DFT results

unsaturated bond on a Si atom bonded to three other Si atoms, close to the interface of HfO2 on Si(001), 0.6 Å into the Si from interface 1, the upper (001) face of Si against HfO2, total charge 0, reaction: Si-H → bare Si + H in a nearby bond | RPBE (remark: one path at one site in one model; the same calculation in HSE06 missed its lab check) | forward barrier: 2.15 eV
gas-phase dissociative ionization e⁻ + MoO2(OMe)2 → MoO(OMe)2⁺ + O + 2 e⁻ | B2GP-PLYP-D3(BJ)//ωB97X-D3(BJ) (remark: not checked against measurements) | thermochemical threshold energy at 0 K: 13.82 eV
the gas-phase ion-pair formation e⁻ + tmeda → (CH3)2NCH2CH2⁺ (rearranged) + NMe2⁻ + e⁻, parent molecule: tetramethylethylenediamine | PBE0-D3(BJ)//ωB97X-D3(BJ) (remark: not checked against measurements) | thermochemical threshold energy at 0 K: 7.43 eV
Hf(NMe2)4 adsorbed on amorphous HfO2 with 6.7 OH per nm², coverage 0.84 per nm², intact | RPA@PBEsol//r²SCAN+rVV10 (remark: not checked against measurements; one small patch, and a learned potential made the glass; at best metastable, as a reacted form is lower in r2SCAN+rVV10; a bond of the surface opens) | adsorption energy (negative if bound): -1.88 eV
vacuum-separated ZrO2 (001) slab containing 2 cation layers and constructed from the monoclinic structure (space group P21/c), bare | LDA on r²SCAN+rVV10 geometries (remark: not checked against measurements; it may have no barrier to the lower form; only metastable) | surface energy (mean of both faces): 2.0 J/m2 | energy relative to the bulk monoclinic (P21/c) phase: 1667.5 meV per cation | magnitude of the difference between its faces' vacuum levels: 0.03 eV
cubic RuSi (No. 221), free-standing (110) nanofilm (thickness 0.21 nm), 1 atomic layer, 300 K, current along [1-10] | PBEsol on rescaled r²SCAN geometries (remark: not checked against measurements) | ballistic conductance per width (Fermi level shifted by -0.2 eV): 4.01 G₀/nm | ballistic conductance per width (Fermi level shifted by -0.1 eV): 3.81 G₀/nm | ballistic conductance per width (Fermi level shifted by +0.1 eV): 3.82 G₀/nm | ballistic conductance per width (Fermi level shifted by +0.2 eV): 3.69 G₀/nm
gas-phase electron-impact dissociative ionization ZrH2Cl2 + e⁻ → H⁺ + ZrHCl2 + 2e⁻ | B2GP-PLYP-D3(BJ)//ωB97X-D3(BJ) (remark: not checked against measurements) | thermochemical threshold energy at 0 K: 16.50 eV
oxygen diffusion along the (11-22)[1-100] symmetric tilt grain boundary in hexagonal close-packed ruthenium | DFT-r2SCAN (remark: this method missed its lab check) | migration barrier of the interstitial O (along [1-100]): 1.15 eV | migration barrier of the interstitial O (along [11-2-3]): 0.82 eV